First-principles data

* reactant complex (RC) for the ligand-exchange reaction YCl3 + SiH2Cl2 → YHCl2 + SiHCl3 in the gas phase, singlet state: ωB97X-D3(BJ) Y-Cl distance (bond that the reaction breaks) 2.46 Å, Y-Cl Mayer bond order (bond that the reaction breaks) 0.95, Si-H distance (bond that the reaction breaks) 1.47 Å, Si-H Mayer bond order (bond that the reaction breaks) 0.96, Y-H distance (bond that the reaction forms) 4.06 Å, Y-H Mayer bond order (bond that the reaction forms) 0.00